DFT results

Formula, Symmetry, Case, Theory, Remark, Result
LaLuTa2N4O2, No. 42, -, r²SCAN, -, volumetric mass density 10.06 g/cc; mean distance to the closest neighbouring atom 2.100 Å; cell length a 7.791 Å; cell parameter along the b axis 7.844 Å; lattice parameter c 8.249 Å; mean bond length at the La site for 8-fold coordination 2.675 Å
YCu4Ga6, No. 187, "germanium on the gallium site (Ge_Ga) (12-fold site), sublattice concentration 1/18", PET-MAD-S 1.6 (machine-learned potential), -, substitutional energy 0.6 eV
KCrSeTe (11-20), No. 160, film thickness 7.9 Å, LDA, -, E_vac − EF 3.7 eV
KHgSe, -, "(001) surface slab, thickness: approx. 7 Å, indexing: ordered cell", LDA, -, E_vac − E_CBM 2.7 eV
Sr4RhAg, No. 15, -, optB88-vdW, doubtful: it includes the strain energy of another functional's geometry, formation enthalpy -0.3 eV/atom
Ba3Zn4Ge2, No. 12, -, r²SCAN, -, cell length a 12.48 Å; cell parameter along the b axis 4.413 Å; lattice parameter c 9.169 Å; volumetric mass density 5.423 g/cc; mean distance to the closest neighbouring atom 2.860 Å; interaxial angle β in the conventional cell 96.84 degrees
Ti5Mn4Co, P4/mmm, -, PBEsol+DMFT, -, long-time d-shell moment in the paramagnet (maximum over sites) 0.739 Bohr magnetons; largest instantaneous d-shell magnetic moment 2.114 Bohr magnetons; quasiparticle mass renormalization 1.524
Ca3GaN, Pm-3m, -, r²SCAN, -, cell length a 4.851 Å
TaIrSi (110), No. 62, film thickness 4.9 Å, v2-sregTM, -, calculated VBM–CBM gap 0.0 eV
Mg3S2Se, Cc, "neutral Se-on-S antisite (site 2 of 2), 72-atom cell", r²SCAN0, -, calculated largest gap near EF 5.119 eV; calculated gap between the highest occupied and lowest unoccupied levels 5.119 eV
Pb4CdTe2S3, No. 71, -, MACE-MPA-0 (machine-learned potential), -, formation enthalpy -0.4 eV/atom
Ga5Al3N7P, No. 156, "germanium on the gallium site (Ge_Ga) (site 3 of 5), sublattice concentration 1/15", SOGGA, -, substitutional energy 2.4 eV
Re3P4, No. 2, "neutral phosphorus vacancy (V_P) (next to 5 Re), simulation box of 35 atoms", HSE06, -, density of states N(E) averaged over approximately EF ± 0.4 eV 0.309 states/eV per atom
PtS2O8, No. 12, "antimony on the platinum site (Sb_Pt), sublattice concentration 1/4", r²SCAN+D3(BJ), -, cell length a 9.755 Å; cell parameter along the b axis 6.588 Å; lattice parameter c 4.611 Å; avg. dopant–NN distance (6 neighbors) 2.155 Å; ΔV/V (per-atom volumes) 1.230 %
SrGa2B2O7, No. 63, -, HSE06, -, calculated largest gap near EF 5.973 eV; calculated gap between the highest occupied and lowest unoccupied levels 5.973 eV
Rb3MgH5, No. 140, "bismuth on the magnesium site (Bi_Mg), sublattice concentration 1/4", HSE06, doubtful: it includes the strain energy of another functional's geometry, substitutional energy 2.9 eV